First-principles data

r2SCAN meta-GGA gives La5ZnAl4 (space group P4/mmm) an electric field gradient Vzz at Zn of 0.89 ×10²¹ V/m², a zinc electric field gradient (EFG) asymmetry parameter of 0.00, a Zn NQCC (absolute value) of 2.62 MHz and a highest Zn NQR frequency of 0.787 MHz.
r2SCAN meta-GGA gives Sc₅InGe₂ (space group #140) an electric field gradient Vzz at In of -1.03 ×10²¹ V/m², an indium electric field gradient (EFG) asymmetry parameter of 0.00, an In NQCC (absolute value) of 19.2 MHz, a highest In NQR frequency of 3.19 MHz, an electric field gradient Vzz at Ge of 5.15 ×10²¹ V/m² and a germanium electric field gradient (EFG) asymmetry parameter of 0.43.